According to r2SCAN+rVV10, β-ZrI2 has a r2SCAN BTE 4ph share of heat-carrying phonon scattering at T = 300 K of 4 % and a maximum over directions of the lattice thermal conductivity (LTC) at 300 K using r²SCAN with a dispersion correction of 7.6 W/m·K.
At the DFT-r2SCAN level, MgCrO4 (Cmcm) (temperature: 300) shows a r2SCAN BTE 4ph share of heat-carrying phonon scattering at T = 300 K of 9 % and a thermal-conductivity-weighted median phonon mean free path at 300 K from r2SCAN BTE calculations of 23.3 nm.
At the r2SCAN+rVV10 level, Ba4HgZnAs4 (I222) (temperature: 300) shows a r2SCAN BTE 4ph share of heat-carrying phonon scattering at T = 300 K of 6 % and a thermal-conductivity-weighted median phonon mean free path at 300 K from r2SCAN BTE calculations of 21.4 nm.
According to DFT-r2SCAN, half-Heusler LiMgBi (temperature: 300) has a r2SCAN BTE 4ph share of heat-carrying phonon scattering at T = 300 K of 11 % and a thermal-conductivity-weighted median phonon mean free path at 300 K from r2SCAN BTE calculations of 163.0 nm.